| formula | space group | system | method | remark | result |
|---|---|---|---|---|---|
| cubic Y2O3 | Ia-3 | P migration by the interstitial mechanism, path: the lowest for long-range travel, charge -1 | DFT (r2SCAN) | a rival form or path lies close; not checked against measurements | migration barrier at a hydrostatic volume change of -1.5% 1.216 eV; migration barrier at a hydrostatic volume change of +1.5% 1.105 eV; migration barrier at -2% biaxial strain in the (001) plane in the most favourable orientation 1.294 eV; migration barrier at +2% biaxial strain in the (001) plane in the most favourable orientation 1.041 eV; migration barrier at -1% strain under uniaxial stress along [110] in the most favourable orientation 1.190 eV; migration barrier at +1% strain under uniaxial stress along [110] in the most favourable orientation 1.169 eV |
| the product complex of the gas-phase ligand exchange ReF6 + AlCl3 → ReClF5 + AlCl2F | - | doublet | PBE0-D3(BJ)//ωB97X-D3(BJ) | not checked against measurements; strong spin-orbit coupling is left out | enthalpy at 298 K relative to the separated reactants -72.4 kJ/mol |